Calculated properties

Within DFT-r2SCAN, GaCo<sub>3</sub>Ti<sub>2</sub> (#166) (in the Sc<sub>2</sub>Co<sub>3</sub>Ga lattice) is found to have a DOS within ~0.2 eV of E<sub>F</sub> of 0.949 states/eV per atom.
ordered BaCaZnAs<sub>0.5</sub>P<sub>0.5</sub>Bi (#8) (under an applied pressure of 3 GPa) was studied in DFT-HSE06, where its volume per atom equals 27.8 A^3/atom.
ordered AlP<sub>0.6</sub>As<sub>0.4</sub> (#5) was studied in GFN1-xTB (tight binding), where its bulk modulus equals 69 GPa.
Within DFT-HSE06, SnCdCu<sub>2</sub>Te<sub>4</sub> (#40) is found to have a computed VBM–CBM gap of 0.45 eV.
Rb6H4ClF (C2/m) (on the lattice of K6H4ClF) was studied in DFT-HSE06, where its mean nearest-neighbour (NN) spacing equals 2.833 angstrom and its average of the 6 shortest interatomic distances from the Rb site equals 2.887 angstrom.
ordered Cd<sub>0.75</sub>Hg<sub>0.25</sub>S (#160) ((11-20) in-plane biaxial strain of +2%) was studied in DFT-PBEsol, where its energy at which optical absorption first reaches 10 per micrometre equals 2.188 eV, its reflectivity R(λ = 589 nm) equals 23.55 %, its refractive index n (λ = 589 nm) equals 2.812, its optical constant k at λ = 589 nm equals 0.428, its refractive index n (λ = 193 nm) equals 1.993 and its optical constant k at λ = 193 nm equals 1.517.
Within SevenNet-0 (machine-learned potential), AlZn<sub>7</sub>Sr<sub>2</sub> (#115) (remark: without LO-TO splitting) is found to have a highest Γ-point phonon frequency of 191 cm⁻¹.
Au<sub>2</sub>ScYGe<sub>2</sub> (#156) was studied in DFT-r2SCAN, where its lattice constant a equals 4.374 angstrom, its c-axis lattice parameter equals 7.158 angstrom, its crystallographic density D<sub>x</sub> equals 9.426 g cm⁻³ and its mean nearest-neighbour (NN) spacing equals 2.704 angstrom.
Sr2Zn3Ga4Pb (P-4m2) was studied in AM05 (remark: doubtful: it includes the strain energy of another functional's geometry), where its E<sub>f</sub> equals -0.30 eV per atom.
ScAgTe2 (P3m1) was studied in DFT-HSE06, where its computed lowest direct bandgap equals 1.828 eV, its modulus of rigidity (Hill average) equals 16.07 GPa, its polycrystalline Young's modulus (Hill) equals 43.44 GPa, its single-crystal elastic constant C11 equals 71.97 GPa, its single-crystal elastic constant C12 equals 32.63 GPa and its single-crystal elastic constant C13 equals 37.94 GPa.
SrP3 (C2/m) (at 3 GPa) was studied in sX-LDA, where its computed VBM–CBM gap equals 0.00 eV.
Pt<sub>4</sub>Mg<sub>2</sub>SrSi<sub>4</sub> (#121) (under an applied pressure of 5 GPa) was studied in DFT-HSE06, where its DOS within ~0.4 eV of E<sub>F</sub> equals 0.224 states/eV per atom.
Within DFT-PBEsol, Ga5N3P2 (R3m) (-1.5% biaxial strain in the (0001) plane) is found to have a DOS within ~0.2 eV of E<sub>F</sub> of 0.058 states/eV per atom, an E<sub>strain</sub> of 5.468 meV/atom and a half-trace of the in-plane stress tensor (compression negative) of -4.050 GPa.
Within DFT-HSE06, AgPbSeF (P4/nmm) is found to have a volume per atom of 20.4 A^3/atom.
Al<sub>4</sub>IrRh<sub>3</sub> (#123) ((110) in-plane biaxial strain of +2%) was studied in DFT-r2SCAN, where its volume per atom equals 13.6 A^3/atom.
cubic zinc dioxide (+1.5% uniaxial strain parallel to [111]) was studied in PET-MAD-S 1.6+D3(BJ) (machine-learned potential), where its volume per atom equals 9.6 A^3/atom.